Simulation summary

Ba2Sc2O5 (C2/m) / HSE06+BSE / binding energy Eb of the lowest-energy direct exciton: 0.809 eV / photon energy of the first optically allowed exciton resonance: 4.799 eV / RI at 589 nm (incl. excitons): 2.022